DFT results

Li3PrSb2 (P-3m1, trigonal)
functional: r²SCAN
g(EF): 0.016 per eV per atom

Ni7AsP2 (I4/mmm)
functional: r²SCAN
g(EF): 0.72 per eV per atom

Mg2PtSn2 (C2/m)
functional: r²SCAN
g(EF): 0.34 per eV per atom

La5B2N6 (C2/m)
functional: r²SCAN
g(EF): 0.093 per eV per atom

TaNb2As (I-4)
functional: r²SCAN
g(EF): 0.54 per eV per atom

Zn3In3Ga8 (Immm)
functional: r²SCAN
g(EF): 0.35 per eV per atom

Nb2PtAu (Cmmm, orthorhombic)
functional: r²SCAN
g(EF): 0.54 per eV per atom

YAg2Sn2 (I4/mmm, tetragonal)
functional: r²SCAN
g(EF): 0.23 per eV per atom

CaNiAs (I41md)
functional: r²SCAN
g(EF): 0.47 per eV per atom

HfNb3Al2C2 (P3m1, trigonal)
functional: r²SCAN
g(EF): 0.37 per eV per atom

NaCd4As3 (R-3m, rhombohedral)
functional: r²SCAN
g(EF): 0.005 per eV per atom

LaYInAl (F-43m, cubic)
functional: r²SCAN
g(EF): 0.40 per eV per atom

La2Mg4PtAu (Amm2)
functional: r²SCAN
g(EF): 0.50 per eV per atom

Sr3TiNb2O9 (P-3m1)
functional: r²SCAN+U
g(EF): 0.24 per eV per atom

PtCu2AuZn4 (Pmm2, orthorhombic)
functional: r²SCAN
g(EF): 0.26 per eV per atom

Nb4C3N (P2/c)
functional: r²SCAN
g(EF): 0.28 per eV per atom

ScHf2Co (Pnma, orthorhombic)
functional: r²SCAN
g(EF): 0.87 per eV per atom

V4Rh5In (P4/mmm, tetragonal)
functional: r²SCAN
g(EF): 0.69 per eV per atom

Sc2CuSb4 (P-4m2)
functional: r²SCAN
g(EF): 0.37 per eV per atom

Cr3AsN (I4/mcm)
functional: r²SCAN
g(EF): 0.53 per eV per atom

D022 tantalum trialuminide
functional: r²SCAN
g(EF): 0.16 per eV per atom

Cs8Au5H (I-4, tetragonal)
functional: r²SCAN
g(EF): 0.95 per eV per atom

BaPt5Ga2 (Immm, orthorhombic)
functional: r²SCAN
g(EF): 0.30 per eV per atom

Ca2Pd3In (R-3m, rhombohedral)
functional: r²SCAN
g(EF): 0.45 per eV per atom

Mg16MnAl12 (Cm, monoclinic)
functional: r²SCAN
g(EF): 0.32 per eV per atom

LiLa2Rh4As3 (P-4m2, tetragonal)
functional: r²SCAN
g(EF): 0.35 per eV per atom

LaCu2In2 (I4/mmm, tetragonal)
functional: r²SCAN
g(EF): 0.53 per eV per atom

YNi3Si (P4mm, tetragonal)
functional: r²SCAN
g(EF): 0.68 per eV per atom

Sc2HfRh5B2 (P4/mbm, tetragonal)
functional: r²SCAN
g(EF): 0.19 per eV per atom

Li2CrTiSe4 (P2/m)
functional: r²SCAN
g(EF): 0.28 per eV per atom

YZr2Cu4Ge4 (Immm, orthorhombic)
functional: r²SCAN
g(EF): 0.38 per eV per atom

Y5Rh2Pd (I4/mcm)
functional: r²SCAN
g(EF): 0.83 per eV per atom